Computed values

reaction Zr(CH3O)(MeCp)* → Zr(MeCp)* + CH3O* on Si-terminated ZrSi2(021) (axes c < a < b) / r2SCAN+rVV10//rev-vdW-DF2 (remark: this method puts whole depositions too far uphill) / reaction energy (each species adsorbed separately): -0.36 eV
zincblende Si₀.₅Ge₀.₅ (F4̄3m, no. 216), (V_Si + Ga_Si) complex, an ordered alloy, charge 0, spin 1/2, about C1 symmetry, nucleus: Si with 4 Ge at 2.39 to 2.42 Å, 6.0 Å from the atom with the most spin / r2SCAN on HSE06 geometries / net spin on the atom (in its Voronoi cell): 0.026 electrons
surface reaction TaBr₅* + Al* ⟶ TaBr₄* + AlBr* over Al-terminated Al₃Ta(110) with 17.2 nm⁻² of preadsorbed Al, 1.4 nm² cell / rev-vdW-DF2 (remark: this method missed its lab check on clean surfaces' barriers; the saddle has no imaginary mode on a rigid slab) / activation barrier from the separately adsorbed reactants: 0.23 eV
Ge vacancy with added 3 H near the interface of pseudomorphic Si0.5Ge0.5 on Si(001), 3.5 Å into the Si0.5Ge0.5 from interface 1 / r2SCAN (remark: one site in one model; this method missed its lab check) / Ge-H bond length (charge state -1): 1.551 Å / harmonic Ge-H stretch wavenumber (charge state -1): 1834 cm-1 / anharmonic Ge-H stretch wavenumber (charge state -1): 1655 cm-1 / harmonic Ge-D stretch wavenumber (charge state -1): 1306 cm-1 / anharmonic Ge-D stretch wavenumber (charge state -1): 1218 cm-1
BN in the cubic F-43m structure with 1.56% of the N atoms replaced by S (1.3×10²¹ cm⁻³), periodic array of neutral dopants, at the undoped r2SCAN lattice, no spin-orbit coupling / r2SCAN (remark: not checked against measurements) / band velocity relative to the undoped band's (corrected for the array's band folding, at the Fermi surface): 0.97 / spectral weight kept by the unfolded band (at the Fermi surface): 97 % / share of the band on S (at the Fermi surface): 5.3 % / share of the band on the replaced atom before doping (at the Fermi surface): 0.6 %
GaAs(110) surface without adsorbates, reaction Ga(CH3)3(g) → Ga(CH3)2* + CH3* (dissociative adsorption; Ga(CH3)2 goes to the Bi atom and CH3 to the Ga atom) at two bonded surface atoms (bare Ga and bare Bi), 1.35 nm² cell / ωB97M-V//r2SCAN+rVV10 (remark: r2SCAN+rVV10 missed its lab check on barriers; a barrierless path may exist) / activation barrier (largest rise from a minimum to a saddle): 0.23 eV / transition-state energy (relative to the separated reactants): -0.41 eV / reverse barrier: 0.65 eV / overall barrier (largest rise from any state to a later one): 0.23 eV
isolated Na atom on suspended defect-free single-layer 2H-WSe₂, strained 6% biaxially in tension / rev-vdW-DF2 on r2SCAN+rVV10 geometries (remark: the same calculation in r2SCAN+rVV10 missed its lab check) / binding energy (at its deepest site, against the free atom, positive if bound): 1.35 eV / energy relative to the free atom (at the transition state for passing through): 1.76 eV
amorphous In-Ga-Zn oxide (In:Ga:Zn = 1:1:4), O atom (bonded to 1 In and 3 Zn; 3.04 Å from the defect) at an O vacancy with one H 2.9 Å away (charge -1; as H on metal; the missing O was bonded to 4 Zn; the metals nearest to the vacant site are Zn at 1.1 Å, Zn at 1.6 Å, Zn at 2.2 Å, Zn at 3.2 Å and Zn at 3.3 Å) / r2SCAN (remark: such values missed their lab check; a learned potential made the glass; metals trap two of the electrons, and in HSE06 such forms are almost never as stable as charge +1; includes a lasting rearrangement of the glass) / quadrupole coupling C_Q of ¹⁷O: 2.63 MHz / field-gradient asymmetry η: 0.87